DFT results

r²SCAN gives a neutral Sn-on-Fe antisite in Sr3Fe2SnO9 in P-3 (45-atom cell, from the pure elements) a defect formation enthalpy ΔH<sub>f</sub> of -0.59 eV.